We ran MS1 on LiFeF6 (R-3) (remark: doubtful) and found that its effective mass of electrons is 7.18 m₀.
When Pb4CdS2Se3 (R-3m) is calculated with HSE12s+SOC, the effective mass of electrons is 0.11 m₀.
When Ge7 Se4 Sn1 Te4 (Pm, #6) is calculated with rev-vdW-DF2 (remark: doubtful: the gap is so narrow that the bands may be inverted), the effective mass of electrons is 0.20 m₀.
When C14H12N2S4 (P-1, #2) is calculated with rVV10 (remark: doubtful), the effective mass of electrons is 1.33 m₀.
We ran mTASK on ordered Cs0.5Na0.5Br (P4/nmm, #129) ((001) in-plane biaxial strain of -1.5%) and found that its effective mass of electrons is 0.42 m₀.
We ran r2SCAN+D3(BJ) on Bi2 Se6 Sr3 (R-3m, #166) (uniaxial [1-100] strain of +1.2%) and found that its effective mass of electrons is 0.30 m₀.
When C10H14O4Pt (P-1, #2) ((001) in-plane biaxial strain of -2.4%) is calculated with rVV10, the effective mass of electrons is 2.33 m₀.
When Al1 Lu2 O6 Sc1 (C2/m, #12) (uniaxial [010] strain of +1.5%) is calculated with PBEsol, the effective mass of electrons is 0.54 m₀.
When cubic perovskite TlNiF3 (Pm-3m) is calculated with mBJ, the effective mass of electrons is 0.81 m₀.
When Ba3 Ge2 O6 Sr1 (P-3m1, #164) ((10-10) in-plane biaxial strain of -1%) is calculated with HSE06 (remark: doubtful), the effective mass of electrons is 0.94 m₀.
We ran r2SCAN on β-cristobalite silicon dioxide (I-42d, #122) (+2.4% (100) biaxial strain, out-of-plane dimension fixed) and found that its effective mass of electrons is 0.56 m₀. Experiment gives SiO2 (amorphous) an electron mass of 0.5 m_e (film, tunnelling effective mass, thermally grown thin oxide, Fowler-Nordheim tunnelling).
We ran GFN1-xTB (tight binding) on titania(B) (uniaxial ε_[100] = +1%, ε⊥ = 0) (remark: doubtful) and found that its effective mass of electrons is 2.51 m₀. When unstrained TiO2 (anatase, I41/amd) is measured, the electron mass is 1 m_e (smallest effective mass, slightly oxygen-deficient).
When cinnabar-type HgSe (P3221) (+3.6% shear strain between [11-20] and [1-100]) is calculated with LDA (VWN), the effective mass of electrons is 1.36 m₀. Experimentally, unstrained HgSe (F-43m) has an electron mass of 0.03 m_e (density-of-states).
We ran r2SCAN on Cs2 Na1 P1 (P6_3/mmc, #194) and found that its effective mass of electrons is 0.20 m₀.
When O3 Sn1 Zr1 (Amm2, #38) is calculated with AM05, the effective mass of electrons is 0.37 m₀.
When Al2 Ba1 Ge1 O6 (R-3, #148) is calculated with r2SCAN, the effective mass of electrons is 0.56 m₀.
We ran r2SCAN+D3(BJ) on Cd1 Cl3 Li1 (Cmc2_1, #36) and found that its effective mass of electrons is 0.48 m₀.
We ran PBEsol on In2GaP3 (P-4m2) and found that its effective mass of electrons is 0.07 m₀.
When Cs2MnF6 (P-3m1) (+2% biaxial strain in the (0001) plane) is calculated with r2SCAN, the effective mass of electrons is 5.28 m₀.
When CaAl2P2 (P63/mmc) is calculated with r2SCAN, the effective mass of electrons is 0.35 m₀.
We ran rVV10 on C12H14N2O2Se4 (P2_1/c, #14) and found that its effective mass of electrons is 2.17 m₀.
When BeCdHgSe3 (P3m1) (+1% biaxial strain in the (0001) plane) is calculated with MVS, the effective mass of electrons is 0.16 m₀.
When Ca1 Ni1 O2 (P4/mmm, #123) is calculated with PBEsol, the effective mass of electrons is 0.93 m₀.
When F2 H18 N2 Pd1 Sn6 (C2/m, #12) is calculated with r2SCAN+rVV10 (remark: doubtful), the effective mass of electrons is 0.81 m₀.